DFT results

## V_In–3H complex near the interface of a-HfO₂ on a-In₂O₃, distance from interface 1 into the amorphous In₂O₃: 3.0 Å
r²SCAN results
remark: one site in one model; a metastable level in HSE06; the glass itself may hold the carrier; includes a wider rearrangement of the stack; an unsure charge correction; the same calculation in HSE06 missed its lab check
E(+6/+4) − EV, with EV of amorphous In₂O₃: 1.03 eV